Q: What does DFT-r2SCAN give for interstitial P in zinc-blende InP in F-43m (charge +3, Td symmetry) (remark: further local modes may be missing; may depend on the cell's size and k-points)?
A: The mean separation of the defect's phosphorus atom from 4 neighbouring phosphorus atoms is 2.378 Å and the net μ_spin is 0 μB.